Compound	Symmetry	Theory	Remark	C44 [GPa]	Voigt-Reuss-Hill Poisson ratio ν_VRH	Polycrystalline longitudinal elastic wave velocity vl [km s⁻¹]	Transverse sound velocity vt of the polycrystalline aggregate [km s⁻¹]	θD from elastic constants [K]
trigonal NiCuAl	P3m1	EAM (force field)	doubtful: it relaxed to a cell whose proportions differ from the given one's by over 8%	20.82	0.336	3.980	1.977	280.2
rhombohedral AlBNSb	R3m	PET-OMAD-S (machine-learned potential)	-	44.18	0.266	6.528	3.687	502.0